TiPt<sub>2</sub> intermetallic (space group Immm) by r2SCAN → heat of formation -0.95 eV/atom
Rb<sub>6</sub>OTe<sub>2</sub> (space group Fm-3m) by MACE-MPA-0 (machine-learned potential) → heat of formation -1.02 eV/atom
lanthanum copper antimonide LaCuSb (space group I4<sub>1</sub>md) by MACE-MPA-0 (machine-learned potential) → heat of formation -0.80 eV/atom
Ga2AlPTe3 (space group Cm) by optB86b-vdW (remark: doubtful: it includes the strain energy of another functional's geometry) → heat of formation -0.34 eV/atom